First-principles data

## RhAl₅ intermetallic (space group I4/mcm, tetragonal), V_Al[0] center (9-fold site), 48 atoms/cell
PBEsol results
density of states within about 0.4 eV of the Fermi energy: 0.345 states/eV per atom

## BaPdInSn₂ intermetallic (space group I4mm, tetragonal), (100) surface plane, 9.7 Å slab
r²SCAN results
work function φ: 3.6 eV

## lead cadmium sulfide Pb₂CdS₃ (space group Imm2, orthorhombic), (100) surface plane, 10.6 Å slab
r2SCAN+rVV10 results
E_vac − E_VBM: 4.6 eV

## TiV₂ intermetallic (space group P6₃/mmc, hexagonal)
PBEsol results
lowest zone-center optical phonon frequency (negative if imaginary): 39.59 cm^-1

## Cd₅S₂Te₃ (space group Imm2, orthorhombic)
PET-OMat-S+D3(BJ) (machine-learned potential) results
remark: without LO-TO splitting
ω_max(Γ): 264 cm^-1

## cobalt nitride Co₈N (space group Fm3̄m, cubic), (111) surface plane, 16.4 Å slab
r²SCAN results
density of states within about 0.2 eV of the Fermi energy: 0.798 states/eV per atom
spin polarization near EF: -71.35 %
maximum site-projected spin moment: 2.086 Bohr magnetons

## indium gallium antimonide In₆GaSb₇ (space group C2/m, monoclinic), Zn_In center (site 1 of 3), substitution level 1/18
PBEsol results
density of states within about 0.4 eV of the Fermi energy: 0.572 states/eV per atom

## hafnium tantalum niobium carbide Hf₃TaNb₂C₆ (space group C2/m, monoclinic)
BEEF-vdW results
density of states within about 0.4 eV of the Fermi energy: 0.301 states/eV per atom

## Fe₇Ir intermetallic (space group I4/mmm, tetragonal), V_Fe[0] center (site 3 of 3), 32 atoms/cell
PBEsol results
density of states within about 0.4 eV of the Fermi energy: 0.995 states/eV per atom
spin polarization near EF: 13.41 %
total spin moment per cell: 65.72 Bohr magnetons
maximum site-projected spin moment: 2.489 Bohr magnetons

## cadmium indium oxide CdIn₂O₄ (space group I4₁/amd, tetragonal), Y_Cd center, substitution level 1/4
PBEsol results
substitutional energy: -4.9 eV

## TaNbP2 (space group Pc), O substituting for P (next to 1 Nb and 5 Ta), 1 in 16
SevenNet-0 (machine-learned potential) results
substitutional energy: -0.5 eV

## Y₂RuCo intermetallic (space group P4/mmm, tetragonal)
PBEsol results
density of states within about 0.4 eV of the Fermi energy: 0.827 states/eV per atom

## IrCuO4 (space group I41md)
optB86b-vdW+U results
density of states within about 0.4 eV of the Fermi energy: 0.533 states/eV per atom

## magnesium gold germanide Mg₃Au₂Ge₄ (space group C2/m, monoclinic)
HSE06 results
E_form: -0.2 eV atom⁻¹

## FeCo₂Ni₂ intermetallic (space group R3m, rhombohedral), (112̄0) surface plane, 6.1 Å slab
PBEsol results
density of states within about 0.2 eV of the Fermi energy: 1.205 states/eV per atom
spin polarization near EF: -74.60 %
maximum site-projected spin moment: 2.929 Bohr magnetons

## Au₆In₅Bi intermetallic (space group R32, rhombohedral)
TM results
remark: doubtful: it includes the strain energy of another functional's geometry
E_mix (ref. AuBi and AuIn, both P63/mmc): -0.805 meV per atom

## sodium aluminum nitride NaAl₁₁N₁₂ (space group R3, rhombohedral), dopants on mutually distant sites
HISS results
remark: doubtful: the cell, or its vacuum, may be too small for this result
total spin moment per cell: 2 Bohr magnetons

## V3Al (space group Pm-3n), Ag substituting for Al, 1 in 8
r²SCAN results
density of states within about 0.4 eV of the Fermi energy: 1.266 states/eV per atom
spin polarization near EF: -5.38 %
total spin moment per cell: 8.133 Bohr magnetons
maximum site-projected spin moment: 0.294 Bohr magnetons

## Ti₂Cr intermetallic (space group I4/mmm, tetragonal), (101) surface plane, 5.8 Å slab
TM results
work function φ: 3.5 eV

## titanium molybdenum nitride TiMo₃N₄ (space group P6₃/mmc, hexagonal), O_N center (next to 6 Mo), substitution level 1/16
MS-PBEl results
remark: doubtful: it includes the strain energy of another functional's geometry
substitutional energy: -1.1 eV

## GdPdCd intermetallic (space group P6̄2m, hexagonal)
r²SCAN results
density of states within about 0.4 eV of the Fermi energy: 0.618 states/eV per atom
spin polarization near EF: 8.64 %
maximum site-projected spin moment: 6.913 Bohr magnetons

## hafnium indium carbide Hf₂InC (space group R3m, rhombohedral), (112̄0) surface plane, 8.2 Å slab
HSE12s results
remark: doubtful: it includes the strain energy of another functional's geometry
surface energy per unit area: 2.4 J/m^2

## AsCdHK₂ (space group P2₁/m, monoclinic), V_H[0] center, 30 atoms/cell
r²SCAN results
total spin moment per cell: 1 Bohr magnetons

## Cd₄MgSSe₂Te₂ (space group C2/m, monoclinic)
PBEsol results
remark: doubtful: the average over energy may be far from the value at the Fermi level itself, and can even change the other way
density of states within about 0.4 eV of the Fermi energy: 0.263 states/eV per atom

## titanium tin nitride Ti₂SnN (space group P6₃/mmc, hexagonal), (112̄0) surface plane, 6.3 Å slab
PBEsol results
surface energy per unit area: 1.8 J/m^2

## Mg₂Rh₂Al intermetallic (space group P4/mbm, tetragonal), (100) surface plane, 6.3 Å slab
SevenNet-l3i5 (machine-learned potential) results
surface energy per unit area: 1.7 J/m^2

## Sr₈Ag intermetallic (space group I4/mmm, tetragonal), (001) surface plane, 4.4 Å slab
WC results
remark: doubtful: it includes the strain energy of another functional's geometry
surface energy per unit area: 0.6 J/m^2

## Al₄AsGaSb₄(112̄0) slab (space group R3m, rhombohedral), 8.6 Å slab
PBEsol+D3(BJ) results
conduction band minimum below the vacuum level: 4.0 eV

## TaFe₄Al₃ intermetallic (space group P4/mmm, tetragonal), (110) surface plane, 8.3 Å slab
r²SCAN results
density of states within about 0.2 eV of the Fermi energy: 0.595 states/eV per atom
spin polarization near EF: -12.32 %
maximum site-projected spin moment: 2.670 Bohr magnetons

## AuCu₄ intermetallic (space group I4/mmm, tetragonal)
PBEsol results
lowest zone-center optical phonon frequency (negative if imaginary): 79.76 cm^-1

## PtPd14Cu (space group Amm2), neutral O interstitial, 48-atom cell
r²SCAN results
maximum displacement of a host atom from its unrelaxed position: 0.190 Å

## Mg₂PtSn intermetallic (space group P4/mmm, tetragonal)
MACE-MPA-0 (machine-learned potential) results
incompressibility: 60 GPa